Calculated properties

We ran MACE-MPA-0 (machine-learned potential) on Pb4SnS5 (Immm, #71) and found that its ΔHf is -0.51 eV per atom. When ordered Nb0.5Ta0.5O2 (Cm, #8) is calculated with SevenNet-l3i5 (machine-learned potential) (remark: doubtful: it includes the strain energy of another functional's geometry), the ΔHf is -2.20 eV per atom. We ran SevenNet-0+D3(BJ) (machine-learned potential) on ordered Ga0.5Al0.5Sb0.25As0.75 (Cm, #8) and found that its ΔHf is -0.31 eV per atom. We ran PET-OMat-S (machine-learned potential) on AlBN2 (R3m, #160) and found that its ΔHf is -1.02 eV per atom. We ran MACE-MPA-0 (machine-learned potential) on TiMo3CN (Imm2, #44) and found that its ΔHf is -0.38 eV per atom. We ran GGA-PBEsol on ordered PbZr0.5Ti0.5O3 (Pmm2, #25) (remark: doubtful: it includes the strain energy of another functional's geometry) and found that its ΔHf is -2.61 eV per atom. We ran r²SCAN on InAl2P3 (Imm2) (remark: doubtful: it includes the strain energy of another functional's geometry) and found that its ΔHf is -0.62 eV per atom. When ordered In0.5Ga0.5As0.75Sb0.25 (Amm2, #38) is calculated with MACE-MPA-0 (machine-learned potential), the ΔHf is -0.22 eV per atom. When BaYAs (I4/mmm, #139) is calculated with GGA-PBE, the ΔHf is -0.69 eV per atom. When ordered In1.5Ga0.5O3 (R3, #146) is calculated with PBE+D3(BJ) (remark: doubtful: it includes the strain energy of another functional's geometry), the ΔHf is -1.67 eV per atom. We ran GGA-PBE on CaLa5 (C2/m, #12) and found that its ΔHf is 0.03 eV per atom. We ran GGA-PBE on InAlO3 (Imma, #74) and found that its ΔHf is -2.20 eV per atom.